Computed values

At the LDA level, NiAlGe [F-43m, #216] shows an average volume per atom of 14 Å³ per atom.

According to r²SCAN, silver aluminum ditelluride [P3m1, #156] (remark: doubtful: the gap is so narrow that the bands may be inverted) has a hole eff. mass (directional harmonic avg.) of 0.364 m_e.